Computed values

- bare ruthenium(0001), reaction [C2H3O2]* + AlMe2(OiPr) → Me* + [C2H3O2]AlMe(OiPr)* (AlMe2(OiPr) = isopropoxodimethylaluminium) at a full inhibitor layer of acetic acid (bound by AcOH → C2H3O2* + ½ H2; 7.6 per nm²), less one molecule per cell,, at a gas pressure of 10 Pa, in a 1.57 nm² simulation cell: transition-state theory on optB88-vdW//r2SCAN+rVV10 (remark: not checked against measurements; the product can fall back, so it assumes a further step that takes 1 s; with estimated vibrations) common logarithm of the net per-site reaction rate in s⁻¹ at 150 °C, competition from other reactions ignored 3.5, common logarithm of the net per-site reaction rate in s⁻¹ at 250 °C, competition from other reactions ignored 1.9, common logarithm of the net per-site reaction rate in s⁻¹ at 350 °C, competition from other reactions ignored -0.7
- methylated amorphous SiO2 (a model of SiOCH), with 2.8 Si-CH3 and 1.4 OH per nm², carrying the product of O-H* + Ru(PhEt)(Et-chd) → O-Ru(PhEt)(Et-chd·H)*, reaction Ru(PhEt)(Et-chd·H)* + H2 → RuH(PhEt)(Et-chd·H)* + H* (with that H on an atom that held the fragment), at a gas pressure of 10 Pa, in a 1.45 nm² simulation cell: transition-state theory on optB88-vdW//r2SCAN+rVV10 (remark: not checked against measurements; a by-product's leaving isn't counted; a lower path may exist; a product has no bond to the surface, and might desorb; one patch of a glass that a learned potential made; other bonds change too; the product can fall back, so it assumes a further step that takes 1 s; the slab may have a lower form) common logarithm of the net per-site reaction rate in s⁻¹ at 150 °C, competition from other reactions ignored -10.6, common logarithm of the net per-site reaction rate in s⁻¹ at 250 °C, competition from other reactions ignored -8.0, common logarithm of the net per-site reaction rate in s⁻¹ at 350 °C, competition from other reactions ignored -7.4, common logarithm of the net per-site reaction rate in s⁻¹ at 450 °C, competition from other reactions ignored -7.8
- bare W(110), reaction Hf(NMe2)4 → C8H23HfN4* + H* (by C-H scission; Hf(NMe2)4 = tetrakis(dimethylamido)hafnium) at a full inhibitor layer of hexafluoroacetylacetone (enol) (bound by Hhfac → C5HO2F6* + ½ H2; 2.0 per nm²), 1.48 nm² cell, gas at 10 Pa: transition-state theory on rev-vdW-DF2//r2SCAN+rVV10 (remark: not checked against measurements; a product has no bond to the surface, and might desorb; assumes that the H is carried off; the inhibitors move aside, over an unknown barrier; with estimated vibrations) common logarithm of the net per-site reaction rate in s⁻¹ at 150 °C, competition from other reactions ignored -1.7, common logarithm of the net per-site reaction rate in s⁻¹ at 250 °C, competition from other reactions ignored -2.7, common logarithm of the net per-site reaction rate in s⁻¹ at 350 °C, competition from other reactions ignored -3.3
- a-Al2O3 (7.2 OH/nm²), reaction PH2(tBu) → C4H10P* + H* (by P-H scission, with the H going to the surface's O; PH2(tBu) = (tert-butyl)phosphine), at a gas pressure of 10 Pa, in a 1.11 nm² simulation cell: transition-state theory on optB88-vdW//r2SCAN+rVV10 (remark: r2SCAN+rVV10 missed its lab check on sticking probabilities; a lower path may exist; one patch of a glass that a learned potential made; the product can fall back, so it assumes a further step that takes 1 s; the slab has a lower form) common logarithm of the net per-site reaction rate in s⁻¹ at 150 °C, competition from other reactions ignored -16.4, common logarithm of the net per-site reaction rate in s⁻¹ at 250 °C, competition from other reactions ignored -15.8, common logarithm of the net per-site reaction rate in s⁻¹ at 350 °C, competition from other reactions ignored -15.4, common logarithm of the net per-site reaction rate in s⁻¹ at 450 °C, competition from other reactions ignored -15.0
- TiN(111), with a full layer of O in the places of the next N, and H on one O in three, reaction O-H* + Ru(EtCp)(NC4H4) → O-Ru(EtCp)* + pyrrole (Ru(EtCp)(NC4H4) = (ethylcyclopentadienyl)(pyrrolyl)ruthenium), 0.93 nm² cell, gas at 10 Pa: transition-state theory on rev-vdW-DF2//r2SCAN+rVV10 (remark: this method missed its lab check on sticking probabilities; a higher saddle may lie on the way; an unconfirmed saddle) common logarithm of the net per-site reaction rate in s⁻¹ at 150 °C, competition from other reactions ignored -6.7, common logarithm of the net per-site reaction rate in s⁻¹ at 250 °C, competition from other reactions ignored -5.6, common logarithm of the net per-site reaction rate in s⁻¹ at 350 °C, competition from other reactions ignored -4.9, common logarithm of the net per-site reaction rate in s⁻¹ at 450 °C, competition from other reactions ignored -4.3
- a-HfO2 (6.7 OH/nm²), reaction [C5H7O2]* + Ru(tmm)(CO)3 → [C5H7O2]Ru(tmm)(CO)2* + CO (Ru(tmm)(CO)3 = tricarbonyl(trimethylenemethane)ruthenium) at a full inhibitor layer of acetylacetone (enol) (bound by Hacac + OH* → C5H7O2* + H2O; 3.3 per nm²), at a gas pressure of 10 Pa, in a 1.19 nm² simulation cell: transition-state theory on HSE06-D3(BJ)//r2SCAN+rVV10 (remark: not checked against measurements; one patch of a glass that a learned potential made; with estimated vibrations) common logarithm of the net per-site reaction rate in s⁻¹ at 150 °C, competition from other reactions ignored -21.6, common logarithm of the net per-site reaction rate in s⁻¹ at 250 °C, competition from other reactions ignored -17.6, common logarithm of the net per-site reaction rate in s⁻¹ at 350 °C, competition from other reactions ignored -14.8
- non-crystalline Si3N4 with 4.3 surface NH2 and 4.3 surface NH per square nanometer, reaction Mo(CO)6 → MoC6O6(NH2)* (in which the surface's Si-N bond parts, with what it took from the surface in brackets) at a full inhibitor layer of 1,2,4-triazole (bound by triazole + NH2* → C2H2N3* + NH3; 3.4 per nm²), at a gas pressure of 10 Pa, in a 1.16 nm² simulation cell: transition-state theory on ωB97M-V//r2SCAN+rVV10 (remark: not checked against measurements; its edge-sharing tetrahedra may be unusually reactive; one patch of a glass that a learned potential made; the slab has a lower form; with estimated vibrations) common logarithm of the net per-site reaction rate in s⁻¹ at 150 °C, competition from other reactions ignored -18.0, common logarithm of the net per-site reaction rate in s⁻¹ at 250 °C, competition from other reactions ignored -14.6, common logarithm of the net per-site reaction rate in s⁻¹ at 350 °C, competition from other reactions ignored -12.4
- hydroxylated monoclinic ZrO2(-111), with 4.5 bridging OH per nm², reaction [C6H6N]* + Ru(EtCp)2 → EtCp* + [C6H6N]Ru(EtCp)* (Ru(EtCp)2 = bis(ethylcyclopentadienyl)ruthenium) at a full inhibitor layer of aniline (bound by aniline + OH* → C6H6N* + H2O; 2.3 per nm²), 1.33 nm² cell, gas at 10 Pa: transition-state theory on HSE06-D3(BJ)//r2SCAN+rVV10 (remark: not checked against measurements; from a constrained structure, not a true saddle; the product can fall back, so it assumes a further step that takes 1 s; with estimated vibrations) common logarithm of the net per-site reaction rate in s⁻¹ at 150 °C, competition from other reactions ignored -24.8, common logarithm of the net per-site reaction rate in s⁻¹ at 250 °C, competition from other reactions ignored -22.9, common logarithm of the net per-site reaction rate in s⁻¹ at 350 °C, competition from other reactions ignored -21.6